Ba5SrLa2In8 (I4/mmm), -1% biaxial strain in the (100) plane by PET-OMat-S (machine-learned potential) -> energy relative to the unstrained cell 1.468 meV/atom, mean in-plane stress, positive in tension -0.657 GPa
Ba4Mg4AlGa3 (I4mm), +1.5% uniaxial strain along [110] by PBEsol -> energy relative to the unstrained cell 0.730 meV/atom, uniaxial stress, positive in tension 0.678 GPa
RuCo2Ni intermetallic (#8), +4.5% biaxial strain parallel to (010), zero out-of-plane strain by PET-OMat-S (machine-learned potential) -> energy relative to the unstrained cell 57.01 meV/atom, mean in-plane stress, positive in tension 16.28 GPa
AlIn2N2P (#156), [11-20], [1-100] shear strain component = +1.12% by SevenNet-l3i5 (machine-learned potential) -> energy relative to the unstrained cell 0.219 meV/atom, shear stress 0.380 GPa
Ge6TeSe3S2 (#1), -3% biaxial strain parallel to (001) by PBEsol -> energy relative to the unstrained cell 16.67 meV/atom, mean in-plane stress, positive in tension -4.160 GPa
AgCo4 intermetallic (#87), +3% biaxial strain parallel to (001) by PET-OMat-S (machine-learned potential) -> energy relative to the unstrained cell 7.613 meV/atom, mean in-plane stress, positive in tension 2.960 GPa
lithium nitrate (#167), [1-100] axis strained uniaxially by +1% by PBEsol -> energy relative to the unstrained cell 0.123 meV/atom, uniaxial stress, positive in tension 0.894 GPa
W3Pb intermetallic (#223), +1.5% biaxial strain parallel to (111), zero out-of-plane strain by PET-OMat-S (machine-learned potential) -> energy relative to the unstrained cell 11.24 meV/atom, mean in-plane stress, positive in tension 6.535 GPa
SnBiSe3 (R-3), -0.8% biaxial strain in the (0001) plane by vdW-DF2 -> energy relative to the unstrained cell 0.878 meV/atom, mean in-plane stress, positive in tension -0.518 GPa
MoWPt4 intermetallic (#12), +1.6% biaxial strain parallel to (100) by EAM (force field) -> energy relative to the unstrained cell 5.621 meV/atom, mean in-plane stress, positive in tension 3.426 GPa
Hf5TiRh8In2 (P2/m), +2.4% biaxial strain in the (100) plane by PET-OMAD-S (machine-learned potential) -> energy relative to the unstrained cell 13.94 meV/atom, mean in-plane stress, positive in tension 5.439 GPa
rorisite (CaFCl) (P4/nmm), +1.2% biaxial strain in the (001) plane by PET-OMAD-S (machine-learned potential) -> energy relative to the unstrained cell 1.172 meV/atom, mean in-plane stress, positive in tension 0.930 GPa
barium strontium yttrium oxide BaSrY2O5 (#2), -0.75% biaxial strain parallel to (001) by PBEsol -> energy relative to the unstrained cell 0.970 meV/atom, mean in-plane stress, positive in tension -1.192 GPa
Cu4Cd2SnSiS2Se6 (Cm), +3% uniaxial strain along [001] by PBEsol -> energy relative to the unstrained cell 3.814 meV/atom, uniaxial stress, positive in tension 1.896 GPa
P3Cl14Br (#87), -3% uniaxial deformation along [110], cell otherwise fixed by PET-OMAD-S+D3(BJ) (machine-learned potential) -> energy relative to the unstrained cell 1.362 meV/atom, uniaxial stress, positive in tension -0.635 GPa
SrPd2AsP3 (#44), +1.6% biaxial strain parallel to (010) by HSE12s -> energy relative to the unstrained cell 6.192 meV/atom, mean in-plane stress, positive in tension 2.883 GPa
FeIrPt6 intermetallic (#139), +2% biaxial strain parallel to (001), zero out-of-plane strain by PBEsol -> energy relative to the unstrained cell 21.59 meV/atom, mean in-plane stress, positive in tension 11.29 GPa
cadmium mercury selenide CdHg4Se5 (#82), -1.5% biaxial strain parallel to (001) by N12 -> energy relative to the unstrained cell 1.807 meV/atom, mean in-plane stress, positive in tension -0.630 GPa
HfGeSi2O8 (#143), +0.8% biaxial strain parallel to (0001) by r²SCAN -> energy relative to the unstrained cell 0.032 meV/atom, mean in-plane stress, positive in tension 0.328 GPa
Ni5Cu2Au2 intermetallic (#71), +2% biaxial strain parallel to (001) by PBEsol (remark: doubtful) -> energy relative to the unstrained cell 9.403 meV/atom
Y4ZnPdAu2Al8 (#8), [001] axis strained uniaxially by +1.5% by PET-OMat-S (machine-learned potential) -> energy relative to the unstrained cell 1.740 meV/atom, uniaxial stress, positive in tension 1.924 GPa
titanium niobium nitride TiNbN2 (#123), +1.6% biaxial strain parallel to (001), zero out-of-plane strain by HSE06 (remark: doubtful) -> energy relative to the unstrained cell 12.54 meV/atom
Sn2ZnCdTe4 (P3m1), +2% biaxial strain in the (0001) plane, other dimensions held by rev-vdW-DF2 -> energy relative to the unstrained cell 4.756 meV/atom, mean in-plane stress, positive in tension 1.121 GPa
lanthanum indium sulfide LaInS2 (#166), -1.5% biaxial strain parallel to (0001) by PET-OMat-S (machine-learned potential) -> energy relative to the unstrained cell 3.012 meV/atom, mean in-plane stress, positive in tension -1.109 GPa
PtNi4Al5 intermetallic (#83), -3% biaxial strain parallel to (001) by EAM (force field) (remark: doubtful: it relaxed to a cell whose proportions differ from the given one's by over 8%) -> energy relative to the unstrained cell 2.066 meV/atom, mean in-plane stress, positive in tension -0.679 GPa
MgPbSSe (#160), [0001] axis strained uniaxially by +2.4% by LDA -> energy relative to the unstrained cell 3.138 meV/atom, uniaxial stress, positive in tension 1.915 GPa
low-temperature monoclinic BaBiO3 (P21/c), +2.4% shear strain between [010] and [100] by PET-OMAD-S (machine-learned potential) -> energy relative to the unstrained cell 1.767 meV/atom, shear stress 1.387 GPa
Ag5Cu3 (I4mm), -1% uniaxial strain along [100] by EAM (force field) -> energy relative to the unstrained cell 0.300 meV/atom, uniaxial stress, positive in tension -0.624 GPa
C17H15NO4 (#1), +2% biaxial strain parallel to (001) by PET-MAD-S 1.6+D3(BJ) (machine-learned potential) -> energy relative to the unstrained cell 0.203 meV/atom, mean in-plane stress, positive in tension 0.165 GPa
barium ruthenium iron oxide Ba2RuFeO6 (#225), +1.5% uniaxial deformation along [111], cell otherwise fixed by PET-OMat-S (machine-learned potential) -> energy relative to the unstrained cell 2.466 meV/atom, uniaxial stress, positive in tension 3.864 GPa
SnSi7C2Ge6 (#160), +1.6% biaxial strain parallel to (0001), zero out-of-plane strain by PET-OMat-S (machine-learned potential) -> energy relative to the unstrained cell 5.884 meV/atom, mean in-plane stress, positive in tension 2.912 GPa
Sc6AsN5 (#157), +0.5% biaxial strain parallel to (0001) by PBEsol -> energy relative to the unstrained cell 0.209 meV/atom, mean in-plane stress, positive in tension 0.434 GPa